Compound	Space group	Case	Functional	Remark	Result	observed
cubic Ni2LiSi(110) slab	Fm-3m	thickness t = 7.7 Å	r²SCAN	-	surface energy 1.37 J m-2	-
trigonal V2Pd3S8	P-3m1	freestanding sheet, number of layers: 1	HSE06+D3	-	EA 4.79 eV	-
monoclinic Pd8SbTe2	C2/m	-	PET-OMat-S (machine-learned potential)	without LO-TO splitting	highest-frequency Γ mode without LO–TO splitting 181 cm^-1	-
orthorhombic CuLaBaS3	Pnma	Pb incorporated on the Cu sublattice, sublattice concentration 1/8	HSE	doubtful: the cell isn't fully relaxed	ΔE_sub 3.36 eV	-
tetragonal Ni3Pt2Co2(001) slab	I4/mmm	thickness t = 12.2 Å	GGA-PBEsol	-	net magnetic moment μ 0.84 Bohr magnetons per atom	-
cubic AlCoIrMg(110) slab	F-43m	thickness t = 4.2 Å	HSE	-	calculated bandgap 0.00 eV	-
rhombohedral CrZnLa2O6	R-3	neutral Cr monovacancy, 40-site supercell	GGA-PBEsol	-	net spin magnetic moment per cell 2 μB; maximum site-projected spin moment 0.663 μB	-
orthorhombic HfInCuSe4	Imma	neutral Se monovacancy (next to 1 Cu, 1 Hf and 2 In), 28-atom supercell, elemental reference states	BEEF-vdW	-	energy of formation 2.17 eV	-
hexagonal CuCaAs(10-10) slab	P-62m	thickness t = 11.7 Å	r²SCAN	-	surface energy 1.01 J m-2	-
tetragonal GaSrBa2(110) slab	P4/mmm	thickness t = 11.6 Å	HSE	doubtful: it includes the strain energy of another functional's geometry	surface energy 0.39 J m-2	-
Rb2CaNiF6	Fm-3m	neutral Ca-on-Rb antisite, 30-atom cell	r²SCAN	-	mean outward displacement of first-shell atoms from the defect site -0.161 angstrom; maximum change in position of a host atom 1.128 angstrom	-
hexagonal AgI	P63mc	neutral I monovacancy (site 1 of 2), 32-site supercell	r2SCAN+D3(BJ)	doubtful: the moment doesn't fit the electron count, so bands are partly filled on this k-mesh	calculated largest spacing between adjacent energy levels near the Fermi level 0.710 eV; calculated highest occupied to lowest unoccupied eigenvalue gap 0.000 eV	undoped AgI (wurtzite, P63mc): band gap = 2.8 eV (300 K)